Calculated properties

r2SCAN+D4 predicts that BiSc2Se3Br3 (P21/m) has a density ρ of 4.92 g/cm3 and a signed distance to the hull of all other phases (positive above) of 52 meV/atom. DFT-r2SCAN predicts that HgPtF4 (I4/mcm) has a magnetization M of 0.0 μ_B/atom. DFT-r2SCAN predicts that hexagonal K$_{3}$FeTe$_{2}$O$_{9}$ (P6$_{3}$/mmc) has a heat of formation of -1.5 eV per atom. r2SCAN+U+rVV10 gives monoclinic CuMn$_{2}$Cl$_{6}$ (C2/m) a maximum on-site magnetic moment of 4.38 μB, a magnetization of 0.56 T, a spin polarization ratio at the Fermi energy (absolute value) of 100 % and a FM stabilisation energy against the most favourable competing order of 42 meV per magnetic atom. r2SCANh gives CoCrN2 (I-42d) a density ρ of 5.44 g/cm3. DFT-HSE06 gives BaSrDyNbO6 (F-43m) (remark: 4f levels left out) a calculated bandgap of 4.5 eV. r2SCAN+rVV10 gives Ba3Fe2O5Br2 (I213) a density ρ of 5.02 g/cm3, a signed distance to the hull of all other phases (positive above) of -22 meV/atom and a cohesive energy (E$_{coh}$) of 5.27 eV per atom. DFT-r2SCAN gives cubic Li$_{3}$Mn$_{4}$Ni$_{4}$Ge$_{4}$ (P$\bar{4}$3m) a magnetization M of 1.0 μ_B/atom. DFT-PBE gives Ti3Rh (Pm-3n) a volume per atom of 16 A^3/atom. DFT-r2SCAN gives hexagonal YBeB$_{2}$ (P6$_{3}$/mmc) a magnetization M of 0.0 μ_B/atom. DFT-r2SCAN predicts that rhombohedral CuNbO$_{3}$ (R3c) has a magnetization M of 0.0 μ_B/atom. r2SCAN+rVV10 predicts that rhombohedral TlGdSe$_{2}$ (R$\bar{3}$m) has a calculated minimum direct band gap of 1.51 eV.